First-principles data

With PET-OMat-S (machine-learned potential), we obtain for ScGa2Al3N6 [P3m1] a heat of formation of -1.14 eV atom⁻¹.